amorphous SiO2 with 4.1 F per nm², ligand transfer F* + AlCl3 → Cl* + AlFCl2, which hands Cl to a top Si atom (originally bonded to 3 O and 1 F), 1.45 nm² cell
functional: rev-vdW-DF2//r2SCAN+rVV10
remark: not checked against measurements; one patch of a glass that a learned potential made; the surface is metastable, as it has a lower form
adsorption energy before reaction (negative if bound): -0.71 eV
reaction energy (from the separated reactants to the separated products): 0.28 eV
reaction energy (from the separated reactants to the adsorbed products, before desorption): -0.51 eV
desorption energy of the gaseous product: 0.79 eV

clean Si(001)-2×1, reaction GeH3SiH3(g) → GeH2SiH3* + H* (dissociative adsorption) at neighbouring atoms of two dimers in one row (bare Si and bare Si), 2.36 nm² cell
functional: HSE06-D3(BJ)//r2SCAN+rVV10
remark: not checked against measurements
adsorption energy before reaction (negative if bound): -0.91 eV
reaction energy (from the separated reactants to the product): -2.43 eV
reaction energy (from the separated reactants to the product, at the best site found): -2.68 eV

hydroxylated m-ZrO2(001) with 7.5 bridging OH per nm², etch step *Zr + *OH + HI(g) → *Zr-I + H2O(g) (HI turning OH into H2O), in-plane cell area of 1.07 nm²
functional: HSE06-D3(BJ)//r2SCAN+rVV10
remark: not checked against measurements
adsorption energy before reaction (negative if bound): -0.56 eV
reaction energy (from the separated reactants to the separated products): -0.12 eV
reaction energy (from the separated reactants to the adsorbed products, before desorption): -1.23 eV
desorption energy of the gaseous product: 1.11 eV

uncovered InP (110) crystal face, etch step *In + *PH2 + HF(g) → *In-F + PH3(g) (HF turning PH2 into PH3; once the site has reacted with 2 HF), in-plane cell area of 1.47 nm²
functional: RPBE//r2SCAN+rVV10
remark: not checked against measurements
adsorption energy before reaction (negative if bound): -0.42 eV
reaction energy (from the separated reactants to the separated products): 0.17 eV
reaction energy (from the separated reactants to the adsorbed products, before desorption): -0.40 eV

Si0.5Ge0.5(100) bearing OH at every dimer Si and H at every dimer Ge, on alternate sides of the dimer row, reaction O-H* + AlMe3 → O-AlMe2* + CH4 (first ligand exchange), surface supercell of 1.22 nm²
functional: HSE06-D3(BJ)//r2SCAN+rVV10
remark: not checked against measurements; one random arrangement of the alloy
adsorption energy before reaction (negative if bound): -1.45 eV
reaction energy (from the separated reactants to the separated products): -2.16 eV
reaction energy (from the separated reactants to the adsorbed products, before desorption): -2.32 eV
desorption energy of the gaseous product: 0.16 eV

hydroxylated α-Al2O3(0001), with 5.1 terminal OH and 5.1 bridging OH per nm², reaction O-H* + AlCl3 → O-AlCl2* + HCl (first ligand exchange), 1.37 nm² cell
functional: rev-vdW-DF2//r2SCAN+rVV10
remark: not checked against measurements; includes a rearrangement of the surface; other bonds change too
adsorption energy before reaction (negative if bound): -2.55 eV

β-Si3N4(0001), surface coverage 6.0 NH2 nm⁻² and 6.0 NH nm⁻², reaction N-H* + Cu(dmap)2 → N-Cu(dmap)* + Hdmap (first ligand exchange; dmap = 1-dimethylamino-2-propoxo), surface supercell of 1.50 nm²
functional: RPBE//r2SCAN+rVV10
remark: not checked against measurements
adsorption energy before reaction (negative if bound): 0.53 eV
reaction energy (from the separated reactants to the separated products): 0.70 eV
reaction energy (from the separated reactants to the separated products, at the best site found): 0.66 eV
reaction energy (from the separated reactants to the adsorbed products, before desorption): 1.89 eV
desorption energy of the gaseous product: -1.18 eV

fluorinated beta-Ga2O3(010), 11.6 F/nm², ligand transfer F* + PCl3 → Cl* + PFCl2, which hands Cl to a top Ga atom (originally bonded to 3 F and 2 O), cell area 1.37 nm²
functional: rev-vdW-DF2//r2SCAN+rVV10
remark: not checked against measurements; the surface is metastable, as it has a lower form
adsorption energy before reaction (negative if bound): -0.68 eV
reaction energy (from the separated reactants to the separated products): -0.51 eV
reaction energy (from the separated reactants to the adsorbed products, before desorption): -0.92 eV
desorption energy of the gaseous product: 0.41 eV
reaction energy (from the separated reactants to the separated products, in the surface's lowest form found): -0.63 eV

H-covered Ge(100)-(2×1) at 1 ML (one H per dimer atom), reaction Ge-H* + GaMe3 → Ge-Me* + GaHMe2 (ligand's swap with surface hydrogen), surface supercell of 1.28 nm²
functional: HSE06-D3(BJ)//r2SCAN+rVV10
remark: not checked against measurements
adsorption energy before reaction (negative if bound): -0.64 eV
reaction energy (from the separated reactants to the separated products): -0.01 eV
reaction energy (from the separated reactants to the adsorbed products, before desorption): -0.62 eV
desorption energy of the gaseous product: 0.61 eV

bare Pd(111), reaction TiCl4 → TiCl3* + Cl* (dissociative adsorption), 1.05 nm² cell
functional: r2SCAN+rVV10
remark: not checked against measurements; r2SCAN+rVV10's magnetism here may be an artefact
adsorption energy before reaction (negative if bound): -2.18 eV
reaction energy (from the separated reactants to the product): -2.26 eV
reaction energy (from the separated reactants to the product, at the best site found): -2.41 eV

otherwise H-covered 3C-SiC(001)-2×1, reaction H(g) + Cl* → HCl(g) (abstraction by a radical) at a surface Si atom, a neighbouring Si bears H, 1.52 nm² cell
functional: RPBE//r2SCAN+rVV10
remark: not checked against measurements
adsorption energy before reaction (negative if bound): 0.04 eV
reaction energy (from the separated reactants to the separated products): -0.52 eV
reaction energy (from the separated reactants to the adsorbed products, before desorption): -0.48 eV
desorption energy of the gaseous product: -0.04 eV

monoclinic HfO2(-111) hydroxylated to 2.3 terminal OH/nm² and 2.3 bridging OH/nm², with 2.3 H2O/nm², reaction O-H* + BCl3 → O-BCl2* + HCl (first ligand exchange), simulation cell of area 1.31 nm²
functional: rev-vdW-DF2//r2SCAN+rVV10
remark: not checked against measurements; includes a rearrangement of the surface; other bonds change too
adsorption energy before reaction (negative if bound): -1.97 eV